First-principles data

With r2SCAN on HSE06 geometries, we obtain for interstitial Si in 4H-SiC [P63mc] (4H polytype, charge +1, spin 1/2, about C1 symmetry, nucleus: Si with 4 C at 1.87 to 1.89 Å, 2.93 Å from the atom with the most spin) (remark: this charge is never the stable one; probably depends on the cell's size; sensitive to the k-mesh; rough, as it's sensitive to the k-mesh; the isotropic part lacks core polarization) an A_iso(²⁹Si) of -43.6 MHz and a ²⁹Si anisotropic HFCC A_aniso (A∥ = A_iso + 2A_aniso) of -1.31 MHz.